DFT results

Hf$_{2}$MgO$_{5}$ (Cmcm), -0.5% (010) biaxial strain
functional: DFT-PBEsol
energy relative to the unstrained cell: 0.653 meV/atom
mean in-plane stress, positive in tension: -1.373 GPa

ordered W$_{0.5}$Mo$_{0.5}$O$_{3}$ (Imma), uniaxial [010] strain of +0.5%
functional: DFT-PBEsol
energy relative to the unstrained cell: 0.414 meV/atom
uniaxial stress, positive in tension: 2.341 GPa

Al$_{3}$Co$_{6}$TaTi$_{2}$ (Pmm2), +0.5% (001) biaxial strain
functional: MACE-MPA-0 (machine-learned potential)
energy relative to the unstrained cell: 0.482 meV/atom
mean in-plane stress, positive in tension: 1.192 GPa

Ga$_{2}$LaMn (P4/mmm), -1.2% (001) biaxial strain
functional: MACE-MPA-0 (machine-learned potential)
energy relative to the unstrained cell: 1.610 meV/atom
mean in-plane stress, positive in tension: -1.039 GPa

CaNiSi2O6 (C2/c), -2% uniaxial strain along [001]
functional: rigid-ion Morse (force field)
energy relative to the unstrained cell: 2.378 meV/atom
uniaxial stress, positive in tension: -3.386 GPa

zinc-blende GeC (F-43m), -2.25% biaxial strain in the (110) plane, other dimensions held
functional: PET-OMAD-S (machine-learned potential)
energy relative to the unstrained cell: 18.15 meV/atom
mean in-plane stress, positive in tension: -11.44 GPa

Ag$_{2}$Cu$_{4}$NiPt (P4/mmm), -2.4% (001) biaxial strain
functional: PET-OMAD-S (machine-learned potential)
energy relative to the unstrained cell: 2.858 meV/atom
mean in-plane stress, positive in tension: -1.128 GPa

Na$_{6}$S$_{7}$Sn$_{2}$ (C2/c), -1.5% (100) biaxial strain
functional: DFT-PBE
energy relative to the unstrained cell: 1.084 meV/atom
mean in-plane stress, positive in tension: -0.451 GPa

N$_{2}$O$_{3}$Ti$_{3}$ (Cm), -0.5% (010) biaxial strain
functional: DFT (r2SCAN)
energy relative to the unstrained cell: 0.667 meV/atom
mean in-plane stress, positive in tension: -1.588 GPa

AlN$_{5}$Sc$_{2}$Y$_{2}$ (R3m), +1.5% (0001) biaxial strain
functional: DFT-PBEsol
energy relative to the unstrained cell: 6.868 meV/atom
mean in-plane stress, positive in tension: 6.225 GPa

O$_{4}$TiV (I$\bar{4}$m2), +2% equibiaxial strain in (110), other strain components zero
functional: SevenNet-l3i5 (machine-learned potential)
energy relative to the unstrained cell: 8.832 meV/atom
mean in-plane stress, positive in tension: 5.942 GPa

GeScSbSe4 (I-4m2), +1.2% uniaxial strain along [001]
functional: DFT-PBEsol
energy relative to the unstrained cell: 1.337 meV/atom
uniaxial stress, positive in tension: 1.448 GPa

AgI$_{2}$In (I4/mcm), -1% (110) biaxial strain
functional: MACE-MPA-0 (machine-learned potential)
energy relative to the unstrained cell: 0.747 meV/atom
mean in-plane stress, positive in tension: -0.346 GPa

ordered Cd$_{0.25}$Zn$_{0.75}$O (Amm2), -0.5% (001) biaxial strain
functional: DFT-PBE
energy relative to the unstrained cell: 0.194 meV/atom
mean in-plane stress, positive in tension: -0.413 GPa

rutile tin dioxide, uniaxial [001] strain of -1%
functional: DFT-PBEsol
energy relative to the unstrained cell: 1.206 meV/atom
uniaxial stress, positive in tension: -3.070 GPa

Ta5VC6 (P-3m1), -1.5% uniaxial strain along [11-20]
functional: PET-OMat-S (machine-learned potential)
energy relative to the unstrained cell: 3.235 meV/atom
uniaxial stress, positive in tension: -6.428 GPa

GeO$_{6}$Si$_{2}$ (C222), +2% (100) biaxial strain
functional: PET-OMat-S (machine-learned potential)
energy relative to the unstrained cell: 6.251 meV/atom
mean in-plane stress, positive in tension: 3.380 GPa

BaSrNb2O6 (P4/mmm), -2.25% biaxial strain in the (001) plane, other dimensions held
functional: DFT-PBE
remark: doubtful: it includes the strain energy of another functional's geometry
energy relative to the unstrained cell: 53.70 meV/atom

MoS$_{4}$Ti (P$\bar{6}$m2), applied [11$\bar{2}$0]–[1$\bar{1}$00] shear of +0.75%
functional: GFN1-xTB (tight binding)
energy relative to the unstrained cell: 0.136 meV/atom
shear stress: 0.336 GPa

gallium selenide (GaSe), two-dimensional structure, uniaxial ε = -1% along the shortest lattice translation
functional: DFT (r2SCAN)
energy relative to the unstrained cell: 0.826 meV/atom
uniaxial stress, positive in tension: -0.796 N/m

GaFeO3 (R32), -1.2% biaxial strain in the (11-20) plane
functional: CHGNet 0.3.0 (machine-learned potential)
remark: not the ground state
energy relative to the unstrained cell: 1.931 meV/atom
mean in-plane stress, positive in tension: -2.490 GPa

NbWIr6 (P-6m2), -1% uniaxial strain along [0001]
functional: CHGNet 0.3.0 (machine-learned potential)
energy relative to the unstrained cell: 0.748 meV/atom
uniaxial stress, positive in tension: -1.556 GPa

MgO$_{3}$Zn$_{2}$ (R3), +2.4% (0001) biaxial strain
functional: MACE-MPA-0 (machine-learned potential)
energy relative to the unstrained cell: 8.518 meV/atom
mean in-plane stress, positive in tension: 4.402 GPa

cesium oxide (Cs$_{2}$O) (R$\bar{3}$m), -3% equibiaxial strain in (0001), other strain components zero
functional: DFT (LDA)
remark: doubtful: it relaxed to a cell whose proportions differ from the given one's by over 8%
energy relative to the unstrained cell: 8.964 meV/atom
mean in-plane stress, positive in tension: -1.744 GPa

Sn3SiGe4 (Cm), -1% biaxial strain in the (001) plane
functional: MACE-MPA-0 (machine-learned potential)
energy relative to the unstrained cell: 1.408 meV/atom
mean in-plane stress, positive in tension: -0.839 GPa

ordered BaZr$_{0.5}$Ti$_{0.5}$O$_{3}$ (P4/mmm), -2.4% (110) biaxial strain
functional: DFT-PBE
remark: doubtful
energy relative to the unstrained cell: 17.79 meV/atom

LaO$_{6}$RbSn$_{2}$ (P4/mmm), +0.75% (100) biaxial strain
functional: DFT-PBEsol
energy relative to the unstrained cell: 1.382 meV/atom
mean in-plane stress, positive in tension: 2.386 GPa

HfTi3O8 (Cmmm), -1% biaxial strain in the (001) plane
functional: SevenNet-l3i5 (machine-learned potential)
energy relative to the unstrained cell: 2.312 meV/atom
mean in-plane stress, positive in tension: -3.346 GPa

face-centered cubic platinum, +2.4% (111) biaxial strain
functional: PET-OMAD-S (machine-learned potential)
energy relative to the unstrained cell: 12.46 meV/atom
mean in-plane stress, positive in tension: 5.548 GPa

HfN$_{6}$Zr$_{5}$ (P$\bar{6}$m2), +2.4% (11$\bar{2}$0) biaxial strain
functional: PET-OMat-S (machine-learned potential)
energy relative to the unstrained cell: 20.03 meV/atom
mean in-plane stress, positive in tension: 10.75 GPa

CRuS (Pmn2$_{1}$), -1.2% (100) biaxial strain
functional: PET-MAD-S 1.6 (machine-learned potential)
energy relative to the unstrained cell: 6.002 meV/atom
mean in-plane stress, positive in tension: -7.023 GPa

CoNi$_{4}$Si$_{10}$ (Immm), -2% (100) biaxial strain
functional: GFN1-xTB (tight binding)
energy relative to the unstrained cell: 5.054 meV/atom
mean in-plane stress, positive in tension: -2.761 GPa